DFT results

Within PBEsol, Rb2PbTe2 (No. 72) is found to have a hole effective mass (harmonic mean over directions) of 1.613 m_e.

BaAgNaSe2 (No. 67) was studied in HSE06 (remark: doubtful), where its hole effective mass (harmonic mean over directions) equals 1.617 m_e.